First-principles data

cubic HfRhPdSn in F-43m by LDA -> formation energy -0.75 eV per atom
orthorhombic Ti2ZnAl3 in Cmmm by MS-B86bl (remark: doubtful: it includes the strain energy of another functional's geometry) -> formation energy -0.41 eV per atom
FeIrSi8 in Cmmm by r2SCAN -> formation energy -0.11 eV per atom
orthorhombic HfAl2Si in Cmcm by PBEsol -> formation energy -0.37 eV per atom